Hf₂Mg₃N₆Ta in C2/m, (100) face, thickness t = 13.3 Å; HSE06; electron work function 1.99 eV
FeGa₆Zn₂ in P-62m; r2SCAN; near-Fermi-level density of states (DOS, window half-width ≈ 0.4 eV) 0.519 states/eV per atom
Hf5In in P-62m; HSE06 (remark: doubtful: it includes the strain energy of another functional's geometry); ΔEf -0.07 eV/atom
RuSi₂Sr in P2₁/m; PBEsol (remark: without LO-TO splitting); highest-frequency Γ mode without LO–TO splitting 421 1/cm
CeRuSn in C2/m; r2SCAN+SOC (remark: doubtful: it includes the strain energy of another functional's geometry); ΔEf -0.70 eV/atom
In₂Mg₇ in P-31m, (10-10) face, thickness t = 9.5 Å; PBEsol; near-Fermi-level density of states (DOS, window half-width ≈ 0.2 eV) 0.528 states/eV per atom
I₂Mg₂Se in P-3m1; HISS+SOC; computed band gap 3.45 eV
Hf₂NiTa in P4/mmm, (110) face, thickness t = 8.8 Å; HSE06; computed band gap 0.00 eV